{"compound": "Nb2AlC MAX phase", "system": "Bi on the Nb site, 1 in 16", "method": "optB88-vdW", "DOS near EF (about ±0.4 eV) [states/eV per atom]": 0.414}
{"compound": "Hg4SSe3", "space_group": "Pmm2", "method": "HSE06 hybrid DFT", "computed gap between the highest occupied and lowest unoccupied levels [eV]": 0.000}
{"compound": "InAl3B2As6", "space_group": "P1", "method": "evGW@r2SCAN", "computed maximum bandgap in the neighbourhood of the Fermi energy [eV]": 0.667, "computed gap between the highest occupied and lowest unoccupied levels [eV]": 0.667}
{"compound": "MgTa2S4", "space_group": "Imm2", "system": "neutral S antisite on the Mg site, 35-atom cell, from the pure elements", "method": "rev-vdW-DF2", "remark": "doubtful: it includes the strain energy of another functional's geometry", "formation energy [eV]": 1.9}
{"compound": "(11-20) Ti4AuZnC2 surface", "space_group": "P-6m2", "system": "4.5 Å film", "method": "HISS", "vacuum work function [eV]": 3.5}
{"compound": "BaSnF6", "space_group": "Fm-3m", "system": "(001) surface, 9.1 Å film", "method": "DFT-LDA", "valence band maximum below the vacuum level [eV]": 9.2}
{"compound": "(110) Mg3VRh4 surface", "space_group": "P4/mmm", "system": "6.5 Å film", "method": "r2SCAN meta-GGA", "vacuum work function [eV]": 4.4}
{"compound": "(001) Y3Cu2Zn4 surface", "space_group": "C2/m", "system": "22.7 Å film", "method": "DFT (PBEsol)", "surface energy [J/m^2]": 1.1}
{"compound": "GaAl3B2As6", "space_group": "P3m1", "method": "r2SCAN meta-GGA", "a-axis lattice constant [Å]": 3.813, "cell length c [Å]": 18.86}
{"compound": "La3RhIn3Si2", "space_group": "P31m", "system": "neutral In antisite on the La site, 27-atom cell, from the pure elements", "method": "r2SCAN meta-GGA", "formation energy [eV]": 2.4}
{"compound": "Hg2Sn4TeSSe4", "space_group": "Cmmm", "method": "r2SCAN meta-GGA", "DOS near EF (about ±0.4 eV) [states/eV per atom]": 0.313}
{"compound": "Sc3Co2Ga", "space_group": "P4/mmm", "method": "r2SCAN meta-GGA", "DOS near EF (about ±0.4 eV) [states/eV per atom]": 0.432, "spin polarisation near the Fermi level [%]": 25.54, "max. atomic spin moment ms [Bohr magnetons]": 1.354}
{"compound": "(110) TiMnPtAl surface", "space_group": "F-43m", "system": "8.5 Å film", "method": "HISS", "max. atomic spin moment ms [Bohr magnetons]": 4.516}
{"compound": "(110) Nb2Rh3Zn surface", "space_group": "P4/mmm", "system": "6.1 Å film", "method": "DFT-LDA", "vacuum work function [eV]": 4.6}
{"compound": "Ti3Ru4Al", "space_group": "I4/mmm", "system": "(100) surface, 4.3 Å film", "method": "r2SCAN meta-GGA", "surface energy [J/m^2]": 2.6}
{"compound": "(110) Zr2MoAu surface", "space_group": "P4/mmm", "system": "4.8 Å film", "method": "HSE03+SOC", "computed Eg [eV]": 0.0}
{"compound": "ZrRhCuZn", "space_group": "F222", "method": "r2SCAN meta-GGA", "volume per atom [Å3/atom]": 15}
{"compound": "FeZrBr6", "space_group": "C2/m", "system": "S on the Br site (site 2 of 2), 1 in 24", "method": "TASK", "remark": "doubtful: the run may have ended in a false, metastable or unconverged electronic or spin state", "max. atomic spin moment ms [Bohr magnetons]": 3.899}
{"compound": "In2CrTeO8", "space_group": "Cmmm", "method": "r2SCAN+rVV10", "computed maximum bandgap in the neighbourhood of the Fermi energy [eV]": 0.446, "computed gap between the highest occupied and lowest unoccupied levels [eV]": 0.309}
{"compound": "(110) Sr3BeN2O surface", "space_group": "P4/mmm", "system": "10.6 Å film", "method": "r2SCAN meta-GGA", "E_vac − E_CBM [eV]": 1.6}
{"compound": "YScPt2", "space_group": "Fm-3m", "system": "Mn on the Sc site, 1 in 8", "method": "r2SCAN meta-GGA", "a-axis lattice constant [Å]": 6.765, "average of the 8 shortest interatomic distances from the doping site [Å]": 3.011, "atomic volume change ΔΩ/Ω0 [%]": -0.615}
{"compound": "Nb5Ir7", "space_group": "Pmm2", "method": "HSEsol", "DOS near EF (about ±0.4 eV) [states/eV per atom]": 0.653}
{"compound": "antiperovskite Sc3InN", "system": "W on the In site, 1 in 8", "method": "r2SCAN meta-GGA", "energy of substitution [eV]": 3.0}
{"compound": "SmZn2Al2", "space_group": "I4/mmm", "method": "r2SCAN meta-GGA", "remark": "not the ground state", "total magnetic moment per atom [μB/atom]": 1.2}
{"compound": "Mg2MoWSe8", "space_group": "P2", "method": "BLYP", "DOS near EF (about ±0.4 eV) [states/eV per atom]": 0.371}
{"compound": "(101) Hf5MnRh4 surface", "space_group": "P4/mmm", "system": "9.4 Å film", "method": "PBEsol+DMFT", "largest long-lived d-shell local moment in the paramagnetic state [Bohr magnetons]": 0.497, "largest unscreened (instantaneous) d-shell local moment [Bohr magnetons]": 1.958, "quasiparticle mass enhancement": 1.115}
{"compound": "La2AuCu", "system": "(110) thin film, about 8 Å thick (on the ordered crystal's own axes), with Hg for the outermost Au", "method": "DFT (PBEsol)", "vacuum work function [eV]": 3.1}
{"compound": "(001) TaNb2W8 surface", "space_group": "C2/m", "system": "20.6 Å film", "method": "PET-OMat-S (machine-learned potential)", "surface energy [J/m^2]": 3.2}
{"compound": "BaMg2SbBi", "space_group": "P3m1", "system": "P on the Sb site, 1 in 9", "method": "r2SCAN meta-GGA", "energy of substitution [eV]": -0.1}
{"compound": "(010) Cr2CoC surface", "space_group": "Pnma", "system": "9.7 Å film", "method": "DFT (PBEsol)", "surface energy [J/m^2]": 3.6}
{"compound": "(001) Pb2SO4F2 surface", "space_group": "C2/c", "system": "16.4 Å film", "method": "DFT-LDA", "E_vac − E_CBM [eV]": 2.2}
{"compound": "Fe4CoNi3Pt4", "space_group": "Imm2", "method": "r2SCAN meta-GGA", "total magnetic moment per atom [μB/atom]": 1.5}